Hf$_2$ZrSSe$_5$ (#8), nanosheet, 1 layer / DFT (LDA) (remark: doubtful: it includes the strain energy of another functional's geometry) / formation energy -1.37 eV/atom
HgSiCSe (#160), nanosheet, 1 layer / PBE+rVV10L (remark: doubtful: it includes the strain energy of another functional's geometry) / formation energy 0.75 eV/atom
ScIn$_3$O$_6$ (#146) / DFT (PBE) (remark: doubtful: it includes the strain energy of another functional's geometry) / formation energy -2.00 eV/atom
TiVMnCo (P4mm) / DFT (PBE) / formation energy -0.28 eV/atom
In$_2$GaAlSb$_4$ (#156) / DFT (LDA) (remark: doubtful: it includes the strain energy of another functional's geometry) / formation energy -0.09 eV/atom
Ge$_2$CrWTe$_6$, nanosheet / revPBE (remark: doubtful: it includes the strain energy of another functional's geometry) / formation energy 0.00 eV/atom
InSbTe$_3$ (#160) / PBE+D3 (remark: doubtful: it includes the strain energy of another functional's geometry) / formation energy -0.21 eV/atom
lanthanum indate (#167) / PBE+D3 (remark: doubtful: it includes the strain energy of another functional's geometry) / formation energy -2.48 eV/atom
aluminum nitride / SCAN (remark: doubtful: it includes the strain energy of another functional's geometry) / formation energy -1.71 eV/atom [expt.: formation enthalpy -80 kcal/mol (291 K)]
ordered InTe$_{0.5}$Se$_{0.5}$, nanosheet / DFT (PBEsol) / formation energy -0.36 eV/atom
rutile (titanium dioxide) / DFT (PBE) (remark: doubtful: it includes the strain energy of another functional's geometry) / formation energy -3.02 eV/atom [expt.: formation enthalpy -945 kJ/mol (rutile, 298 K)]
ordered Sn$_{0.25}$Ge$_{0.625}$Si$_{0.125}$ (#6) / DFT (LDA) (remark: doubtful: it includes the strain energy of another functional's geometry) / formation energy 0.07 eV/atom
CdCoO$_2$ (#166) / DFT (r2SCAN) (remark: doubtful: it includes the strain energy of another functional's geometry) / formation energy -1.01 eV/atom
Zr$_5$AsSb$_3$ (#193) / MACE-MPA-0 (machine-learned potential) / formation energy -0.85 eV/atom
indium tantalate (#36) / DFT (LDA) (remark: doubtful: it includes the strain energy of another functional's geometry) / formation energy -2.58 eV/atom
CdHg$_5$Se$_6$ (#6) / SevenNet-0+D3(BJ) (machine-learned potential) / formation energy -0.24 eV/atom